crystal; symmetry; case; method; remark; result
wurtzite InN; P63mc; Cr substituting for In, 1 in 24; r2SCAN; doubtful: the moment doesn't fit the electron count, so bands are partly filled on this k-mesh; "total magnetization of the cell 2 μB; maximum spin magnetic moment on a single atom 1.790 μB"
Zn6STe5; Pm, no. 6; substitutional Al impurity at the Zn site (site 5 of 6), substituted fraction x = 1/12; HSE06; -; "computed largest energy gap near the Fermi level 1.634 eV; computed highest occupied to lowest unoccupied eigenvalue gap 0.000 eV"
Lu2ScCuO6; P-1, no. 2; -; MACE-MPA-0+D3(BJ) (machine-learned potential); -; formation enthalpy -3.05 eV/atom
KAgInCl6(100) surface; C2, no. 5; film thickness 6.9 Å; r2SCAN+SOC; -; N(E) within ~0.2 eV of E_F 0.608 states/eV per atom